| compound | case | theory | remark | transition-state energy relative to the separated reactants [eV] | energy barrier with respect to the adsorbed state [eV] |
|---|---|---|---|---|---|
| amorphous SiO2 with 4.1 OH per nm² | reaction O-H* + Hf(NMe2)4 → O-Hf(NMe2)3* + HNMe2 (Hf(NMe2)4 = tetrakis(dimethylamido)hafnium) at a full inhibitor layer of HCOOH (bound by HCOOH + OH* → CHO2* + H2O; 4.1 per nm²), less one molecule per cell,, 1.45 nm² cell | ωB97M-V//r2SCAN+rVV10 | not checked against measurements; from a constrained structure, not a true saddle; one patch of a glass that a learned potential made; the slab has a lower form | -1.02 | 0.16 |